Compound; System; Functional; Remark; Result
gaseous HfEtCl3; name: trichloro(ethyl)hafnium; binary-encounter-Bethe (BEB) theory on Hartree-Fock orbitals with an ωB97M-V threshold; "not checked against measurements; Hartree-Fock's electronic state may differ from DFT's"; "total ionization cross section at an incident electron energy of 70 eV 17.9 Å²; total ionization cross section at an incident electron energy of 100 eV 17.4 Å²; total ionization cross section at an incident electron energy of 200 eV 13.6 Å²; total ionization cross section at an incident electron energy of 500 eV 7.92 Å²; total ionization cross section at an incident electron energy of 1000 eV 4.78 Å²"
gaseous CMe2⁻; doublet, anion of: dimethylcarbon; ωB97X-D3(BJ); -; zero-point energy 2.014 eV